Calculated properties

At the GGA-PBE level, a (11-20)-cut slab of zinc monoselenide (around 8 angstroms thick, outermost selenium swapped out for tellurium) shows an ionization energy of 5.57 eV. According to rev-vdW-DF2, H₅AsP₂O₁₀ (space group P-1, #2) has an average volume per atom of 9.7 A^3/atom.